Computed values

Compound  Case  Functional  Remark  Result
the gas-phase dissociative electron attachment e⁻ + Sb(NMe2)2 → Sb(NMe2) + NMe2⁻  -  B2GP-PLYP-D3(BJ)//ωB97X-D3(BJ)  not checked against measurements; a ground state's spin is unsure  thermochemical reaction threshold ΔE(0 K) 1.62 eV
diamond cubic silicon  N–F complex (N$_{Si}$–F$_{i}$), defect charge 0, near-Cs geometry, strictly C1  r2SCAN  -  length of the F–Si bond at the defect center in a supercell of 64 lattice sites with single-k-point sampling 1.616 angstrom; average distance between the defect N and its 3 neighbouring Si atoms in a supercell of 64 lattice sites sampled at a single k-point 1.834 angstrom; net μ$_{spin}$ 0 μ_B